1. Ag2Ca3Ir2N2Sr (space group Fmmm): GGA-PBEsol volume per atom 19.5 Å^3/atom
2. CdMoZr2 (space group P4/mmm): r²SCAN (remark: doubtful) mean magnitude of the group velocity on the Fermi surface 3.644 10⁵ m/s
3. palladium monosilicide (space group C2/m): r²SCAN bulk elastic modulus 158 GPa
4. In3Al2P3As2 (space group R3m), -1.2% biaxial strain in the (0001) plane: GGA-PBEsol calculated band-gap energy 0.61 eV
5. AlAuGeSe4 (space group I-4), using the AuAlSiSe4 cell parameters: LDA me* 0.11 m0
6. AuCr2N (space group Pmmn): PET-OMat-S (machine-learned potential) (remark: not the ground state) modulus of rigidity (Hill average) 65.21 GPa, VRH Young's modulus 166.4 GPa, ν_VRH 0.276, longitudinal sound speed in the polycrystalline material 4.415 km/s, transverse sound velocity vt of the polycrystalline aggregate 2.456 km/s, Debye characteristic temperature from elastic data 354.7 K
7. AlAsNa (space group C2/m), using the NaInAs cell parameters: TM density of states within about 0.2 eV of the Fermi energy 0.050 states/eV per atom
8. Br3Zn (space group C2), using the CdBr3 cell parameters: vdW-DF2 (remark: doubtful: it relaxed to a cell whose proportions differ from the given one's by over 8%) calculated band-gap energy 1.64 eV
9. C10H24P2O4 (space group C2/m): LDA (remark: doubtful) hole effective mass (harmonic mean over directions) 3.154 m0
10. Al2FeMgRh4 (space group P4/mmm): HSE ΔEf -1.05 eV per atom
11. C4H9NO4Te (space group Pc): rVV10 volume per atom 10.4 Å^3/atom
12. Y3Ta2N5O2 (space group I4/mmm): rMS-RPBEl me* 0.14 m0
13. tetragonal CHN (space group I4mm): optB86b-vdW volume per atom 12.7 Å^3/atom
14. S2SeTeTi2 (space group Pm): HSE calculated band-gap energy 0.00 eV
15. BrN3Pb (space group P21/m), using the PbN3Cl cell parameters: LAK absorption edge at α = 10 μm⁻¹ 3.528 eV, reflectance R at λ = 589 nm 18.99 %, n(589 nm) 2.545, extinction coefficient k at 589 nm 0.000, n(193 nm) 1.843, extinction coefficient k at 193 nm 1.731
16. Nb2Ru6Ta3Ti (space group P4mm): GGA-PBEsol lowest optical phonon frequency at Γ (imaginary shown as negative) 37.46 cm⁻¹